First-principles data

- zinc-blende BeS (F-43m, no. 216), Bi_Be, dopant: Bi, 3.7%: DD-r2SCANH (remark: doubtful) net spin magnetic moment per cell 0.250 μ_B, maximum spin magnetic moment on a single atom 0.070 μ_B
- Cs₂NaCoF₆ (R-3m, no. 166), Ca_Na, substituted fraction x = 1/4: r2SCAN+rVV10 (remark: doubtful: the cell isn't fully relaxed) net spin magnetic moment per cell 15 μ_B, maximum spin magnetic moment on a single atom 3.185 μ_B
- alpha-LiMgN (F-43m, no. 216), Vac_N×, 48 atoms per supercell: DFT (PBEsol) (remark: doubtful: the moment doesn't fit the electron count, so bands are partly filled on this k-mesh) net spin magnetic moment per cell 0.778 μ_B, maximum spin magnetic moment on a single atom 0.010 μ_B
- Fe₃GaSn₂ (P6/mmm, no. 191), Vac_Ga×, 36 atoms per supercell: DFT (PBEsol) (remark: doubtful: the moment doesn't fit the electron count, so bands are partly filled on this k-mesh) net spin magnetic moment per cell 2.839 μ_B, maximum spin magnetic moment on a single atom 2.208 μ_B